Computed values

pristine Ru(0001) slab, band of the wag of H bonded to Ru and Si (the higher in wavenumber of 2 such; one mode per cell) at the reacting site before the step Cl* + SiH3* → SiH3Cl (earlier: SiH3Cl dissociates at its bond to Cl), 1.0 nm² cell
functional: PBEsol
remark: such values missed their lab check in r2SCAN+rVV10
harmonic wavenumber: 421 cm-1

α-cristobalite SiO2(101) with a single-silanol density of 4.9 nm⁻², band of the skeletal bend at CH bonded to two C and Ru (mixed with the antisymmetric Ru-C stretch of CH bonded to two C and Ru; the lower in wavenumber of 2 such; 2 modes per cell) at the reacting site before the step O-Ru(C5H5)* + H2O → O-Ru(OH)* + CpH (earlier: RuCp2 binds at O-H and loses Cp as CpH), 1.6 nm² cell
functional: PBEsol
remark: such values missed their lab check in r2SCAN+rVV10
harmonic wavenumber (intensity-weighted mean): 567 cm-1

bare Al(111), band of the skeletal bend at CH bonded to two C and Ru (mixed with the bend of CH bonded to two C and Ru; skeletal bend at Ru bonded to four Al and five C; the higher in wavenumber of 2 such; 2 modes per cell) at the reacting site after the step RuCp2 → Ru(C5H5)* + C5H5*, 1.1 nm² cell
functional: rev-vdW-DF2
remark: such values missed their lab check in r2SCAN+rVV10; the product may have lower forms
harmonic wavenumber (intensity-weighted mean): 800 cm-1

hydroxyl-terminated monoclinic HfO2(-111) with 2.3 terminal and 2.3 bridged OH per nm², band of the O-H stretch of OH bonded to Hf (one mode per cell) at the reacting site before the step O-H* + O-Hf(OH)3* → (O)2Hf(OH)2* + H2O (earlier: HfCl4 binds at O-H and loses Cl as HCl, then H2O replaces the grafted group's Cl with OH, releasing HCl (three times)), 1.3 nm² cell
functional: r²SCAN+rVV10
remark: such values missed their lab check in r2SCAN+rVV10
harmonic wavenumber: 3948 cm-1
anharmonic wavenumber (Morse estimate): 3762 cm-1
harmonic wavenumber with D in place of H: 2880 cm-1